| crystal | symmetry | system | theory | remark | result |
|---|---|---|---|---|---|
| single H trapped at an O vacancy in amorphous In–Hf–O with an In:Hf cation ratio of 5:1 | - | defect charge 0, H bridging two In at 1.91 and 2.11 Å, H to nearest O 2.77 Å | r²SCAN | a learned potential made the glass | Bader charge of H -0.45 e |
| MoSi2 | I4/mmm | hydrogen trapped by the molybdenum vacancy, H adjacent to 1 Si | r²SCAN | - | Bader charge of H -0.64 e; Bader volume of H 6.1 Å³ |
| single H trapped at an O vacancy in amorphous In–Sc–O with an In:Sc cation ratio of 5:1 | - | 0 charge state, H coordinated to two In (1.86, 2.18 Å) and one Sc (2.46 Å), nearest O 2.48 Å from H | r²SCAN | a learned potential made the glass | Bader charge of H -0.48 e |
| NbB2 | P6/mmm | H(i) migration, highest TS for 2D diffusion in the (001) plane, H coordination: 2 B | r²SCAN | the real crystal is probably full of vacancies, unlike this ideal one | Bader charge of H -0.59 e; Bader volume of H 3.2 Å³ |